Calculated properties

Crystal; Space group; System; Functional; Remark; Average electron effective mass [m0]
Ge4S2TeSe; Pm; 1 + 1 superlattice; LAK; doubtful: the gap is so narrow that the bands may be inverted; 0.20
marcasite-type OsP2; Pnnm; -; DFT-LDA; -; 0.75
Al3PSbAs; Pmm2, No. 25; SL with (m, n) = (1, 1); DFT-LDA; -; 0.23
Al2ScYN4; Cm, No. 8; -; GGA-PBE; -; 0.38
Al2SbAs; P-4m2, No. 115; SL with (m, n) = (1, 1); r²SCAN; -; 0.18
AlBNP; P3m1, No. 156; -; GGA-PBEsol; -; 0.42
AlGaPAs; P-4m2; 4 + 4 superlattice; GLLB-SC; -; 0.34
WSeS; P-3m1; 2 + 2 superlattice; GFN1-xTB (tight binding); -; 0.68
SnZrSrBaO6; Pmmm, No. 47; SL with (m, n) = (1, 1); TPSS; doubtful; 0.41
Sr4TeSe3; Pm-3m, No. 221; -; GGA-PBE; -; 0.39
Sc2MgO4; I4/mmm, No. 139; -; r²SCAN; -; 0.83
CdMgSeS; Pc, No. 7; SL with (m, n) = (2, 2); GGA-PBEsol; -; 0.17
NbTaSrLi2O7; I4mm, No. 107; SL with (m, n) = (1, 1); DFT-LDA; -; 0.41
SrS2 (strontium disulfide); I4/mmm, No. 139; -; GLLB-SC; -; 0.96
Hf2SiGeO8; Cmmm, No. 65; SL with (m, n) = (2, 2); GGA-PBE; -; 0.41
Al2In2SbAs2P; Pmm2, No. 25; SL with (m, n) = (1, 1); DFT-LDA; doubtful: the gap is so narrow that the bands may be inverted; 0.03
LuCsS2; R-3m, No. 166; -; LAK; -; 0.46
Zn2Cd2TeSe2S; R3m, No. 160; SL with (m, n) = (1, 1); GGA-PBEsol; -; 0.07
PbSnSSe; Pmn21, No. 31; SL with (m, n) = (4, 4); DFT-LDA; -; 0.26
Sn2Pb2S2SeTe; Pm; 2 + 2 superlattice; GGA-PBEsol; doubtful: the gap is so narrow that the bands may be inverted; 0.47
InBN2; P3m1, No. 156; -; SCAN; -; 0.19
MgGeAsP; I212121; 1 + 1 superlattice; GGA-PBE; -; 0.09
H2CaCdO2Cl2; P3m1, No. 156; SL with (m, n) = (2, 2); r2SCAN+D3(BJ); -; 0.55
SnCs2GeBr6; P4/mmm, No. 123; SL with (m, n) = (1, 1); LAK; -; 0.15
MgInSiN3; Cc, No. 9; -; r²SCAN; -; 0.30